{"formula": "POI2Br", "sg": "P-1", "xc": "DFT-HSE06", "theoretical direct gap Eg^dir [eV]": 3.18}